| crystal | symmetry | case | method | theoretical E_g [eV] |
|---|---|---|---|---|
| (11-20) rhombohedral PbSnSSe surface | R3m, No. 160 | 8.5 Å film | HSE03 | 1.4 |